Computed values

TM predicts that the (110) surface plane of Hf8C2N3 in C2/m, No. 12 (11.0 Å thick film) (remark: doubtful: it includes the strain energy of another functional's geometry) has a γ_surf of 2.61 J/m^2. hybrid DFT (HSE06) gives the (010) surface plane of Mn2TiS4 in Cm, No. 8 (4.8 Å thick film) (remark: doubtful) a theoretical VBM–CBM gap of 0.51 eV. DFT (PBEsol) predicts that the (010) surface plane of TlHgCl3 in Pnma, No. 62 (8.6 Å thick film) has an average nearest-neighbor distance of 2.560 Å, a geometric slab thickness excluding atomic radii of 7.804 Å and a shortest interatomic distance d_min of 2.328 Å. DFT (r2SCAN) predicts that Hf5ScMn2Ru4 in I4/mmm has a total magnetic moment per atom of 0.12 μ_B/atom. HSEsol gives P_Te in a sheet of MoSeTe (site fraction 1/12) (remark: doubtful) an E_vac − E_CBM of 4.77 eV. MACE-MPA-0 (machine-learned potential) gives the (001) surface plane of MgIrO4 in P2_1/c, No. 14 (5.0 Å thick film) a γ_surf of 0.91 J/m^2. hybrid DFT (HSE06) predicts that CoPt3Cu2 in Pmm2, No. 25 has a near-Fermi-level density of states (DOS, window half-width ≈ 0.4 eV) of 0.419 states/eV per atom, a spin polarization near the Fermi level of -10.99 % and a largest local spin magnetic moment μ_spin of 2.459 μB. PET-OMAD-S (machine-learned potential) predicts that ordered Cs0.5Rb0.5NbN2 in F-43m, No. 216 has a formation energy per atom of -0.87 eV atom⁻¹.